Calculated properties

formula  symmetry  case  theory  work function [eV]
Si3 V1 W4  I4/mcm  (1 0 1) facet, 6.4 Å thick film  HSE06 hybrid DFT  4.59